Simulation summary

In7VSe20 (P1), NSP calculation
functional: r2SCAN+rVV10
theoretical density: 5.12 g/cm³
cohesive energy per atom: 3.18 eV per atom

Ag2Al2SeS3 (C2), (30-1) surface
functional: r2SCAN+rVV10
surface energy: 0.70 J/m2

CNSOF5 (Pnma)
functional: r2SCAN+rVV10
bulk elastic modulus: 12 GPa

YSb3Te6 (P21/m)
functional: G0W0 with spin-orbit coupling
theoretical band gap: 0.63 eV

(0 0 1) Mg4Ag5Cd surface (P4/mmm)
functional: r²SCAN
electron work function: 3.99 eV

Ti3ON (R3c)
functional: LDA
theoretical density: 5.44 g/cm³
E_compound − E_competing phases: 33 meV/atom
N(E_F): 0.67 per eV per atom

MnNi4Zn3 (R-3m), (01-18) surface
functional: r²SCAN
remark: on (01−18), next to Mn and Ni
E_ads(dissociated H2S, adjacent fragments, r2SCAN): -2.58 eV

TaPd5Be4 (P4/mmm)
functional: r²SCAN
bulk elastic modulus: 196 GPa